DFT results

compound	case	theory	Bader charge of the reacting Sb atom at the transition state [e]	Bader charge of the reacting Ga atom at the transition state [e]	Bader charge of the reacting P atom at the transition state [e]	Bader charge of the reacting H atom at the transition state [e]
clean (110) surface of GaSb	reaction PH3(g) → PH2* + H* (dissociative adsorption; PH2 goes to the Ga atom and H to the Sb atom) at two bonded surface atoms (bare Ga and bare Sb), in-plane supercell area 1.58 nm²	r²SCAN+rVV10	-0.18	0.49	0.83	-0.21